First-principles data

one Sr atom on free-standing monolayer h-BN with a four-atom hole (one B and its three neighbours) was studied in RPBE on r²SCAN+rVV10 geometries (remark: the same calculation in r2SCAN+rVV10 missed its lab check), where its Eb at the lowest-energy site, relative to the free atom (positive = bound) equals 0.38 eV, its transition-state energy for penetration relative to the free atom equals 1.40 eV, its energy at the most stable site relative to an adatom on the pristine sheet equals -0.51 eV and its energy difference between the penetration transition state and an adatom on the pristine sheet, positive if the transition state is higher equals 1.27 eV.
The substitutional Ru-S pair (both on Cu sites) in cubic Cu (space group Fm-3m) (108-site supercell, pair separation 4.48 Å, lattice-site separation 4.37 Å, 2 common host neighbors) was studied in r2SCAN meta-GGA (remark: this method missed its lab check on indium's pairs in Cu and Ag), where its binding energy (positive for attraction) equals 0.061 eV.